Computed values

The (100) surface of valentinite (antimony trioxide) (outermost layer Sb, subsurface O, from the bulk band edges) was studied in HSE06, where its electron affinity χ equals 2.41 eV.

The (11-1) surface of LaBiO4 [C2/c, #15] (outermost layer O, subsurface Bi) was studied in r2SCAN, where its filled surface-state level above E_v equals 0.14 eV and its mean in-plane tensile surface stress equals 1.0 N/m.

The (001) surface of silver indium diphosphate (AgInP2O7) [P2_1/c, #14] (outermost layer half a plane of In, subsurface Ag, O, 2 O, 2 O, O, O, P, P, P, P, O, O, 2 O, 2 O, O, Ag, 2 In and Ag, from the bulk band edges) was studied in HSE06, where its electron affinity χ equals 4.25 eV.

Magnesium replacing copper in CuHg2AlS4 [I-4, #82] was studied in HSE06, where its (+1/0) thermodynamic transition level above the valence band edge equals 1.33 eV and its (+1/0) thermodynamic transition level below the conduction band edge equals 0.00 eV.

Within r2SCAN, the (001) surface of Y4Ag3Au [P4/mmm, #123] (outermost layer Y, subsurface Au) is found to have a workfunction of 3.41 eV.

Within HSE06, the (20-1) surface of SbSe2 [C2/m] (ending in Se over Se and Sb, from the bulk band edges) is found to have an electron affinity χ of 4.21 eV.

Within r2SCAN with HSE06 band edges, F on S's site in Ag2BeSnS4 [I-4] (in the growth that favours it most) is found to have a defect formation energy with E_F halfway between the VBM and CBM of 1.82 eV.

Within r2SCAN, F on O's site next to Sr on La's site in hexagonal La2O3 [P-3m1] is found to have a (0/-2) thermodynamic transition level above the valence band edge of 4.32 eV.

Within HSE06, the (10-11) surface of Ca3NiMnO6 [R-3c, #167] (outermost layer Ca, subsurface O, from the bulk band edges) is found to have an ionisation energy of 5.35 eV.

Within HSE06, In migration by the vacancy mechanism in SnO2 [P42/mnm] (rutile, on Sn's site, paired with a vacancy of Sn, charge -5) (remark: r2SCAN's barrier changed by -0.46 eV from the smaller supercell to the larger, so it may not be converged in the cell's size; The guest and the vacancy have formal charges of one sign, so they may repel, and be kept together only by the definition) is found to have a 3D migration barrier of 2.17 eV and a highest saddle-point energy for solute jumps of 2.04 eV.

Within r2SCAN, the (110) surface of GdMn4Al8 [I4/mmm, #139] (outermost layer half a plane of Mn, subsurface 2 Al) is found to have a specific surface energy of 1.76 J/m^2.

Within r2SCAN+rVV10 with HSE06 band edges, zinc replacing indium in indium antimonide (InSb) (in the growth that favours it most) is found to have a defect formation energy with E_F halfway between the VBM and CBM of 0.18 eV.